First-principles data

Zr substituting for Hf (Zr_Hf) in Al₂HfTi (No. 123) (1 in 8) was studied in DFT-LDA, where its density of states within about 0.4 eV of the Fermi level equals 0.825 states/eV per atom.

Cu₂HfP₂ (No. 12) was studied in r2SCAN meta-GGA, where its density of states within about 0.4 eV of the Fermi level equals 0.129 states/eV per atom.